{"formula": "Bi2Se3/α-In2Se3 heterostructure (monolayer on polar monolayer)", "case": "1×1 Bi2Se3 on the tetrahedral side of a 1×1 polar layer strained to match, P toward Bi2Se3", "xc": "rev-vdW-DF2", "remark": "not checked against measurements", "electrostatic potential step (vacuum above minus below) [V]": 1.087}
{"formula": "HfSe2(1L)/In2Te3(1L) stack (polar In2Te3, α-In2Se3 prototype)", "case": "commensurate 2×2/√3×√3 heterobilayer, twist angle 30°, strain applied to the polar layer, whose dipole points at HfSe2 on its 4-fold coordinated face", "xc": "HSE06-D3(BJ) on r²SCAN+rVV10 geometries", "remark": "not checked against measurements", "electrostatic potential step (vacuum above minus below) [V]": 0.975}